DFT results

Ba2Mg12Si7 [P-6]; r²SCAN; energy above hull 4 meV/atom; cohesive energy 3.01 eV/atom; density 2.76 g/cm³
triplite-type Co2(PO4)F [C2/c]; r²SCAN+U; hole mass (at 12° from a) 6.7 m_e; hole mass (along b) 8.8 m_e; hole mass (at 12° from the normal to the ab plane) 12 m_e
Mg3CuZn8 [R3m]; r²SCAN; nearest neighbours (Zn–Zn) 2.50 Å; nearest neighbours (Mg–Zn) 2.89 Å; nearest neighbours (Cu–Zn) 2.90 Å
RhZn15 [P-6m2]; r²SCAN; formation energy -0.11 eV per atom
BaSr2F8 [Immm]; r²SCAN; quadrupole coupling size (Sr) 22.6 MHz; highest NQR line (Sr) 3.76 MHz
ytterbium trichloride (YbCl3) [P4_2/mnm]; r²SCAN+rVV10; volume 27.4 Å³ per atom
BaLaAuTeSe2 [Cmcm]; r²SCAN+rVV10; formation energy -1.69 eV per atom
Eu2VSbO7 [Ima2]; r²SCAN; sizes of spin moments (with spin-orbit coupling, Eu) 6.16 μB; sizes of spin moments (with spin-orbit coupling, V) 0.95 μB; net spin moment (with spin-orbit coupling) 13.95 μB per formula unit
LaCo2 [P6/mmm]; r²SCAN; formation energy 0.01 eV per atom
Co3PdSb12 [R-3]; r²SCAN; mean Bader basin volume (Co) 13.8 Å³; mean Bader basin volume (Pd) 19.9 Å³; mean Bader basin volume (Sb) 26.8 Å³
Mg2AgSn2 [Cmmm]; r²SCAN; nearest neighbours (Mg–Ag) 2.86 Å; nearest neighbours (Mg–Sn) 3.16 Å
NaSrFeH6 [F-43m]; r²SCAN; quadrupole coupling size (H) 0.060 MHz; highest NQR line (H) 0.049 MHz